DFT results

Calculations on the FeB-type HfSi(100) surface in Pnma (3.4 Å slab) with PET-MAD-S 1.6 (machine-learned potential) yield a surface energy of 2.6 J/m². With PBE, we obtain for the ZrGeTe4(110) surface in Cmc2_1 (11.6 Å slab) a surface energy of 0.5 J/m². Calculations on the TiTaN(100) surface in Cmmm (14.0 Å slab) with PET-OMat-S (machine-learned potential) yield a surface energy of 2.2 J/m². With MACE-MPA-0 (machine-learned potential), we obtain for the Cd2ZnS2Se(100) surface in I-4m2 (4.1 Å slab) a surface energy of 0.2 J/m². Calculations on the Cd3Se2Te(11-20) surface in P3m1 (9.0 Å slab) with PET-OMat-S (machine-learned potential) yield a surface energy of 0.2 J/m². With rigid-ion Morse (force field), we obtain for the NiO(001) surface in Fm-3m (4.1 Å slab) (remark: not the ground state) a surface energy of 1.1 J/m². Calculations on the ordered MgS0.5Te0.5(11-20) surface in P3m1 (10.7 Å slab) with PET-MAD-S 1.6 (machine-learned potential) yield a surface energy of 0.3 J/m². Calculations on the Pd6GeSi2(10-10) surface in P-62m (22.7 Å slab) with r2SCAN yield a surface energy of 1.5 J/m². With PET-OMat-S (machine-learned potential), we obtain for the InAl2Sb3(100) surface in Imm2 (6.7 Å slab) a surface energy of 0.5 J/m². With LDA, we obtain for the B2AsSb(11-20) surface in R3m (8.9 Å slab) (remark: doubtful: it includes the strain energy of another functional's geometry) a surface energy of 1.5 J/m². With PBE, we obtain for the CaF2-type PtAl2(111) surface (6.8 Å slab) (remark: doubtful: it includes the strain energy of another functional's geometry) a surface energy of 1.2 J/m². With PET-OMat-S (machine-learned potential), we obtain for the ordered Zr0.5Ti0.5N(10-10) surface in R-3m (4.5 Å slab) a surface energy of 2.5 J/m². With revPBE, we obtain for the LaSn2(100) surface in Cmmm (9.1 Å slab) (remark: doubtful: it includes the strain energy of another functional's geometry) a surface energy of 0.6 J/m². Calculations on the rutile VO2(100) surface (11.3 Å slab) with PBE (remark: doubtful: it includes the strain energy of another functional's geometry) yield a surface energy of 0.5 J/m². With MEAM (force field), we obtain for the FeCo5(11-20) surface in P-6m2 (7.4 Å slab) a surface energy of 2.1 J/m². With LDA, we obtain for the Na3Bi(110) surface in Fm-3m (16.1 Å slab) (remark: doubtful: it includes the strain energy of another functional's geometry) a surface energy of 0.5 J/m².